DFT results

Calculations on the band of the O-H stretch of OH bonded to Hf and Si (one mode per cell) at the reacting site before the step Hf-O-H* + SiMe3(NMe2) → Hf-O-SiMe3* + HNMe2 (earlier: HfCl4 binds at O-H and loses Cl as HCl, then H2O replaces the grafted group's Cl with OH, releasing HCl (three times)) on α-cristobalite SiO2(101) surface with 4.9 single silanol groups per nm² (in-plane cell area of 1.6 nm²) with r2SCAN+rVV10 yield an average length of the stretching bonds of 0.969 Å and an interatomic force constant along the bond axis, from the Cartesian Hessian of 46.2 eV/Å².